According to HSE06 at r2SCAN's lattice, the hydrogen–tin complex (H_i–Sn_Ga) in gallium mononitride (charge 0, Cs symmetry, local vibrational mode: the highest of 3, mainly a stretch of Sn-H) has a harmonic wavenumber (72-site cell, one k-point) of 1711 cm-1. According to ωB97X-D3(BJ), gaseous Hf(OB(OSiH3)2)(CH3)2Cp has a dipole moment of 2.47 D.